[r2SCAN+rVV10] EuMn2O8 (P-3m1): reflectance at 450 nm = 32 %, reflectance at 550 nm = 27 %, reflectance at 633 nm = 22 %, reflectance at 650 nm = 21 %
[r2SCAN meta-GGA] Mg6AuZn (I4/mmm): reflectance at 450 nm = 87 %, reflectance at 550 nm = 85 %, reflectance at 633 nm = 86 %, reflectance at 650 nm = 87 %